PBE run on Y3Sc2AlN6 (Cm) (remark: doubtful: the gap is so narrow that the bands may be inverted) finished: hole eff. mass (directional harmonic avg.) = 0.443 mₑ
PBEsol run on Ti6Co3Al7 (Pmm2) finished: density of electronic states g(E) within roughly 0.4 eV on either side of the Fermi level = 0.929 states/eV per atom, largest local magnetic moment (spin contribution) = 0.012 μB
PET-OMat-S (machine-learned potential) run on NbWMo (P3m1), under 2 GPa pressure finished: mean atomic volume = 17 Å³/atom
r2SCAN+rVV10 run on GaBN2 (Aem2) finished: theoretical minimum direct energy gap = 3.704 eV
PBE run on MgCdZn2O4 (P3m1) finished: hole eff. mass (directional harmonic avg.) = 0.556 mₑ
r2SCAN run on SnMgO2, two-dimensional (2D) nanosheet, -1% in-plane biaxial strain finished: EA = 2.9 eV
WC run on Sr2HfTiO6 (I4/m) finished: mean atomic volume = 13 Å³/atom
PBEsol run on IrCu2Al3 (Cmmm), +2.4% biaxial strain in the (001) plane finished: density of electronic states g(E) within roughly 0.2 eV on either side of the Fermi level = 0.273 states/eV per atom, strain energy per atom = 7.358 meV per atom, mean in-plane stress σ_∥ (positive = tensile) = 4.086 GPa